| compound | symmetry | theory | energy above hull [meV/atom] | cohesive energy [eV/atom] | density [g/cm³] |
|---|---|---|---|---|---|
| C10H6Br2O2 | P2_1/c | r2SCAN+rVV10 | 286 | 5.12 | 2.20 |